intergranular diffusion of B along the Σ5 (310)[001] symmetrical tilt boundary in fcc Ir was studied in RPBE (remark: the same calculation in r2SCAN missed its lab check), where its activation energy including any defect formation (along [001]) equals 1.02 eV, its activation energy including any defect formation (along [1-30]) equals 0.95 eV, its activation energy in the easiest direction minus the bulk's equals -1.31 eV and its activation energy in the easiest direction minus the bulk's, plus the segregation energy equals -2.90 eV.